With LAK + Landauer transport, we obtain for the Σ35 (513)[11-2] symmetric tilt grain boundary in CsCl-type NiAl (remark: the same calculation in r2SCAN missed its lab check on pure metals' clean boundaries) a specific resistance of 0.786 fΩ m², a mean electron reflection probability of 44.7 % and a Landauer conductance per area of 0.5688 ×10¹⁵ S/m².
Calculations on a Zr atom (bonded to 7 O at 2.05 to 2.39 Å; 4.7 Å into the amorphous ZrO2 from the interface) in a stack of a-ZrO2/a-Al2O3 stack with PBEsol ΔSCF on HSE06 geometries (remark: atoms' shifts narrowly missed their lab check; one small model of the interface) yield a core-level Zr 3d binding-energy shift (relative to the mean line inside the amorphous ZrO2) of 0.17 eV, an initial-state part of the Zr 3d shift (relative to the mean line inside the amorphous ZrO2) of 0.17 eV and a final-state (screening) part of the Zr 3d shift (relative to the mean line inside the amorphous ZrO2) of 0.00 eV.
With HSE06 (partly with r2SCAN force constants) + T-matrix and Boltzmann transport, we obtain for Si at the P position in B3 AlP (q = -1, defect density 1×10²⁰ cm⁻³, without phonon-carrier scattering) (remark: the same calculation in r2SCAN missed its lab check on dopants that give free carriers; the defect's scattering is probably a little low; the change in the bonds probably reaches beyond the atoms calculated) a mean phonon-defect scattering rate (1 THz) of 0.014 ns⁻¹, a mean phonon-defect scattering rate (1.5 THz) of 0.077 ns⁻¹, a mean phonon-defect scattering rate (2 THz) of 0.27 ns⁻¹, a mean phonon-defect scattering rate (3 THz) of 2.6 ns⁻¹, a mean phonon-defect scattering rate (4 THz) of 23 ns⁻¹ and a mean phonon-defect scattering rate (6 THz) of 29 ns⁻¹.
With transition-state theory on optB88-vdW//r2SCAN+rVV10, we obtain for the reaction [C6H5N]H* + Hf(NMe2)4 → [C6H5N]Hf(NMe2)3* + HNMe2 (Hf(NMe2)4 = tetrakis(dimethylamido)hafnium) at a full inhibitor layer of aniline (bound by aniline + OH* → C6H6N* + H2O; 4.2 per nm²) on amorphous HfO2 surface with an OH density of 6.7 nm⁻² (1.19 nm² periodic slab, gas held at 10 Pa) (remark: not checked against measurements; a higher saddle may lie on the way; an unconfirmed saddle; one patch of a glass that a learned potential made; with estimated vibrations) a log10 of the net rate per site in s⁻¹, ignoring competing reactions (150 °C) of -16.2, a log10 of the net rate per site in s⁻¹, ignoring competing reactions (250 °C) of -14.3 and a log10 of the net rate per site in s⁻¹, ignoring competing reactions (350 °C) of -13.0.
With r2SCAN+rVV10, we obtain for an adsorbed Ir monomer on Si(100)-(2×1) with one Cl at each end of every surface dimer (remark: this method missed its lab check on metal adatoms; the adatom is metastable, as it's lower once it enters or rearranges the surface; it lies within the top layers, so is no ordinary adatom) an adsorption energy from the free atom (negative if bound) of -5.946 eV.
With ωB97M-V without VV10//ωB97X-D3(BJ), we obtain for gaseous Si(NEtMe)(OMe)3 (name: (ethylmethylamino)trimethoxysilane) a dipole moment of 0.87 D.
With RPBE//rev-vdW-DF2, we obtain for the reaction Sc(CH3NCH2)(N(CH3)2)* → Sc(N(CH3)2)* + CH3NCH2* on Al/Sc-terminated Al3Sc(111) (remark: this method puts whole depositions too far uphill) a reaction energy (each species adsorbed separately) of 0.24 eV.
With ωB97M-V//ωB97X-D3(BJ), we obtain for the gas-phase electron-impact dissociative ionization e + POBr3 → PBr3⁺ + O + 2e (remark: not checked against measurements) a thermochemical threshold energy at 0 K of 14.40 eV.
With transition-state theory on rev-vdW-DF2//r2SCAN+rVV10, we obtain for MoOCl4 adsorbed on a full inhibitor layer of trimethoxy(propyl)silane (bound by Si(nPr)(OMe)3 → SiC5H13O2* + CH2O* + ½ H2; 2.0 per nm²) on bare tungsten(110) (1.48 nm² periodic slab, gas held at 10 Pa) (remark: not checked against measurements; each molecule is taken to wait as the bound ion; the adsorbed precursor is ionized, so this holds only at about one per cell; with estimated vibrations) a log10 of the equilibrium fractional coverage by the intact molecule, ignoring reactions (400 °C) of 0.0.
Calculations on gaseous MoCp(CO)⁻ (quintet, anion of: carbonyl(cyclopentadienyl)molybdenum) with B2GP-PLYP-D3(BJ)//ωB97X-D3(BJ) (remark: the singlet is spin-contaminated, so the true gap may differ much; a ground state's spin is unsure) yield an electronic energy of the singlet relative to the quintet of -0.10 eV.
With PBEsol, we obtain for N at the Σ5 (210)[001] symmetric tilt grain boundary in fcc Rh (one solute atom per 0.81 nm²) (remark: only its sign in r2SCAN was checked against measurements) a Rice-Wang change in the work of separation per solute atom (negative if embrittling) (solute at its most stable site on either fracture surface) of -1.22 eV.
Calculations on Me-amd adsorbed on Si-terminated NiSi2(111) (Me-amd: N,N'-dimethylacetamidinate) with rev-vdW-DF2 yield a shortest bond from adsorbate N to surface Si of 1.87 Å, a longest C-N bond length within the adsorbate of 1.48 Å and a C-C bond length within the adsorbate of 1.51 Å.